First-principles data

Tm$_{10}$S$_{19}$ (P4$_2$/n, #86) / DFT (r2SCAN) / elastic stiffness C16 -11.1 GPa
In$_2$SnSe$_4$ (C2/m, #12) / r2SCAN+rVV10 / elastic stiffness C44 15.4 GPa / elastic stiffness C55 20.5 GPa / elastic stiffness C66 28.4 GPa / elastic stiffness C15 2.6 GPa / elastic stiffness C25 -11.0 GPa / elastic stiffness C35 -4.0 GPa
Al2CrS4 (Imma) / r2SCAN with spin–orbit coupling / anisotropy constant K 0.38 MJ/m³ / magneto-crystalline anisotropy energy E$_{MCA}$ 0.31 meV per magnetic atom
MnV$_2$O$_5$ (Cmcm, #63) / r2SCAN with spin–orbit coupling / orbital moment of Mn for c-axis magnetisation -0.003 Bohr magnetons / orbital moment of V for c-axis magnetisation -0.016 Bohr magnetons / orbital magnetic moment of manganese with spins along [1 0.41 0] -0.006 Bohr magnetons / orbital magnetic moment of vanadium with spins along [1 0.41 0] -0.019 Bohr magnetons
RaFe$_2$Se$_3$ (Pm, #6) / r2SCAN+rVV10 / valence-band separation E$_{v1}$ − E$_{v2}$ within the VBM spin channel 0.06 eV
C$_5$H$_{15}$NO$_7$P$_2$ (P-1, #2) / hybrid DFT (HSE06) / theoretical smallest direct gap 7.90 eV / theoretical electronic band gap E$_g$ with SOC included 7.78 eV
LaZn$_2$P$_2$ (P-3m1, #164) / DFT (r2SCAN) (remark: metallic, and in good metals electrons carry most of the heat) / ratio of bulk to shear moduli (K/G) 2.12 / P-wave velocity V$_P$ 4.97 km/s / shear wave velocity 2.67 km/s / average sound velocity 2.99 km/s / T$_D$ 327 K / κ$_{min}$ 0.78 W/m·K
Ca$_2$LaPd$_4$Ga$_2$ (C2/m, #12) / DFT (r2SCAN) / maximum ρλ over the transport axes 28.1 ×10⁻¹⁶ Ω m²
MgMoPt$_6$ (P4/mmm, #123) / DFT (r2SCAN) / formation energy per atom -0.48 eV per atom
KBi$_3$O$_4$Br$_2$ (Amm2, #38) / DFT (r2SCAN) / ratio of bulk to shear moduli (K/G) 1.85 / P-wave velocity V$_P$ 3.24 km/s / shear wave velocity 1.81 km/s / average sound velocity 2.02 km/s / T$_D$ 219 K / κ$_{min}$ 0.50 W/m·K
Tb3Ru2Ge3 (Cmcm), 99Ru Mössbauer spectrum / DFT (r2SCAN) / δ$_{IS}$ (Ru, rel. to Ru metal) -0.39 mm/s / e²qQ for Ru -0.44 mm/s / principal EFG component V$_{zz}$ at the Ru site -5.72 ×10²¹ V/m² / ruthenium electric field gradient (EFG) asymmetry parameter 0.49
ThInH (Cmcm, #63) / DFT (r2SCAN) / Fermi-level DOS including spin-orbit effects 0.30 per eV per atom
BiPdO$_3$ (P2$_1$/m, #11) / DFT (r2SCAN) / elastic stiffness C11 168 GPa / elastic stiffness C12 93.2 GPa / elastic stiffness C13 106 GPa / elastic stiffness C22 265 GPa / elastic stiffness C23 96.1 GPa / elastic stiffness C33 278 GPa
TaCoRuAl (F-43m) / DFT (r2SCAN) / mean atomic volume 13.9 Å^3/atom
LiY$_4$Ru$_3$ (P4/mmm, #123) / DFT (r2SCAN) / real permittivity ε′ at 633 nm -1.2 / imaginary permittivity ε″ at 633 nm 18
TiBe12 (I4/mmm) / DFT (r2SCAN) / per-atom electron population of the occupied Ti(3d) states 2.8 / occupied Ti 3d band center relative to the Fermi level -1.78 eV
Sc$_6$SiTe$_3$Se$_2$ (C2/m, #12) / DFT (r2SCAN) / ε″ (interband, 3 eV) 6.9 / ε″ (interband, 5 eV) 8.0
C14H11ClN2OS (P-1) / r2SCAN+rVV10 / incompressibility 12 GPa
RbLiAc2S4 (Cmcm) / r2SCAN+rVV10 shifted to the HSE06 gap / static refractive index n(0) 2.11 / ion-clamped dielectric constant 4.47 / refractive index at a wavelength of 589 nm 2.20 / long-wavelength birefringence 0.035 / birefringence (λ = 589 nm) 0.043 / V-number 17
MnPtTeO6 (P-31c) / r2SCAN+U / ratio of bulk to shear moduli (K/G) 2.13 / P-wave velocity V$_P$ 5.44 km/s / shear wave velocity 2.92 km/s / average sound velocity 3.26 km/s / T$_D$ 426 K / κ$_{min}$ 1.2 W/m·K
AgGa$_5$Sn (P4/mmm, #123), 119Sn Mössbauer resonance / DFT (r2SCAN) / isomer shift (IS) at the Sn site relative to CaSnO$_3$ or SnO$_2$ 2.58 mm/s / ΔE$_Q$(Sn) 0.07 mm/s / principal EFG component V$_{zz}$ at the Sn site -0.87 ×10²¹ V/m² / tin electric field gradient (EFG) asymmetry parameter 0.00
Cs3Rb2KI6 (C2/m) / r2SCAN+rVV10 / average Bader charge of Cs 0.81 e / average Bader charge of Rb 0.82 e / average Bader charge of K 0.84 e / average Bader charge of I -0.82 e
AuSnSe (Pnma, #62) / r2SCAN+rVV10 / reflectance trough wavelength 510 nm / reflectivity at the bottom of the spectral dip 47 %
In₂CrTeO₈ (Cmmm) / DFT (r2SCAN) / electron effective mass m$_n$* (density of states) 14 m₀ / effective conduction band density of states (300 K) 1.3e+21 cm^-3 / separation between the lowest conduction band and the next one of the same spin 0.91 eV / hole eff. mass 6.9 m₀ / hole DOS mass m$_{dh}$ 6.2 m₀ / N$_v$ at 300 K 3.8e+20 cm^-3
LaY$_3$Ni$_8$ (R3m, #160) / DFT (r2SCAN) / C$_{abs}$/V of a small sphere in water (400–700 nm) 14 μm²/μm³ / C$_{abs}$/V of a small sphere in water (700–1350 nm) 4.2 μm²/μm³
Sc$_3$O$_3$Se (R-3, #148) / DFT (r2SCAN) / avg. Bader vol. (Sc) 11.6 Å^3 / avg. Bader vol. (O) 13.7 Å^3 / avg. Bader vol. (Se) 28.7 Å^3
C$_{13}$H$_{12}$BrCl$_2$NO$_5$ (P-1, #2) / r2SCAN+rVV10 / average electron effective mass 17.00 m₀
Sr$_2$Ga$_3$Ge (Pmm2, #25) / DFT (r2SCAN) / per-atom electron population of the occupied Ge(4p) states 3.3 / occupied Ge 4p band center relative to the Fermi level -2.78 eV
Ti$_2$Mo (C2/m, #12) / DFT (r2SCAN) / average Bader charge of Ti 0.82 e / average Bader charge of Mo -1.64 e
Na4U3TiN8 (C2) / DFT (r2SCAN) / hole eff. mass (17° from a) 27 m₀ / hole eff. mass (17° from ab-plane normal) 46 m₀
Rb$_2$KCeF$_6$ (P2$_1$/c, #14) / r2SCAN+U / per-atom electron population of the occupied Ce(4f) states 1.2 / Ce 4f-band center vs. VBM (occupied states) -0.50 eV / per-atom electron population of the occupied F(2p) states 5.6 / F 2p-band center vs. VBM (occupied states) -5.28 eV
Np$_2$TcIr$_3$P$_4$ (P-4m2, #115) / DFT (r2SCAN) / per-atom electron population of the occupied Np(6d) states 2.5 / per-atom electron population of the occupied Np(5f) states 4.1 / occupied Np 5f band center relative to the Fermi level -0.87 eV / per-atom electron population of the occupied Tc(4d) states 6.2 / occupied Tc 4d band center relative to the Fermi level -2.44 eV / per-atom electron population of the occupied Ir(5d) states 7.8